Simulation summary

Compound; Space group; System; Functional; Remark; Result
ilmenite-type TiSnO3; #148; mobile electrons; HSE06 + spin-orbit coupling; -; "Seebeck coefficient (1e+18 cm⁻³ doping, 600 K) -787 uV/K; Seebeck coefficient (1e+19 cm⁻³ doping, 600 K) -589 uV/K; Seebeck coefficient (1e+20 cm⁻³ doping, 600 K) -390 uV/K; Seebeck coefficient (1e+21 cm⁻³ doping, 600 K) -190 uV/K"
glauberite Na2Ca(SO4)2; -; mobile electrons; r2SCAN + spin-orbit coupling; -; "Seebeck coefficient (1e+18 cm⁻³ doping, 600 K) -504 uV/K; Seebeck coefficient (1e+19 cm⁻³ doping, 600 K) -308 uV/K; Seebeck coefficient (1e+20 cm⁻³ doping, 600 K) -131 uV/K"
Ba3WO6; P-1; electrons; r2SCAN + spin-orbit coupling; -; "Seebeck coefficient (1e+18 cm⁻³ doping, 600 K) -662 uV/K; Seebeck coefficient (1e+19 cm⁻³ doping, 600 K) -464 uV/K; Seebeck coefficient (1e+20 cm⁻³ doping, 600 K) -270 uV/K; Seebeck coefficient (1e+21 cm⁻³ doping, 600 K) -106 uV/K"
magnesium cadmium oxide MgCd4O5; #82; mobile electrons; HSE06 + spin-orbit coupling; -; "Seebeck coefficient (1e+18 cm⁻³ doping, 600 K) -395 uV/K; Seebeck coefficient (1e+19 cm⁻³ doping, 600 K) -206 uV/K; Seebeck coefficient (1e+20 cm⁻³ doping, 600 K) -69 uV/K"
ScAsS3; Pnma; holes; HSE06 + spin-orbit coupling; -; "Seebeck coefficient (1e+18 cm⁻³ doping, 600 K) 668 uV/K; Seebeck coefficient (1e+19 cm⁻³ doping, 600 K) 469 uV/K; Seebeck coefficient (1e+20 cm⁻³ doping, 600 K) 273 uV/K; Seebeck coefficient (1e+21 cm⁻³ doping, 600 K) 90 uV/K"
K2NaBP2; #12; holes; r2SCAN + spin-orbit coupling; -; "Seebeck coefficient (1e+18 cm⁻³ doping, 600 K) 693 uV/K; Seebeck coefficient (1e+19 cm⁻³ doping, 600 K) 495 uV/K; Seebeck coefficient (1e+20 cm⁻³ doping, 600 K) 298 uV/K; Seebeck coefficient (1e+21 cm⁻³ doping, 600 K) 109 uV/K"
yttrium indium oxide YInO3; #167; holes; HSE06 + spin-orbit coupling; -; "Seebeck coefficient (1e+18 cm⁻³ doping, 600 K) 785 uV/K; Seebeck coefficient (1e+19 cm⁻³ doping, 600 K) 586 uV/K; Seebeck coefficient (1e+20 cm⁻³ doping, 600 K) 388 uV/K; Seebeck coefficient (1e+21 cm⁻³ doping, 600 K) 193 uV/K"
Ag2VO2(AsO4); #2; holes; r2SCAN + spin-orbit coupling; "The undoped crystal's own electrons and holes change the coefficient by 10 μV/K or more up to 10¹⁸ per cm³ at 900 K, and the second set's often at heavier doping and lower temperature too. Those values hang on the gap, and on giving electrons and holes the same relaxation time. r2SCAN usually makes a gap too narrow. HSE06 gives these bands a gap of 2.88 eV; The holes are so heavy that they may hop rather than move in bands, which the calculation assumes"; "Seebeck coefficient (1e+18 cm⁻³ doping, 600 K) 800 uV/K; Seebeck coefficient (1e+19 cm⁻³ doping, 600 K) 601 uV/K; Seebeck coefficient (1e+20 cm⁻³ doping, 600 K) 403 uV/K; Seebeck coefficient (1e+21 cm⁻³ doping, 600 K) 205 uV/K"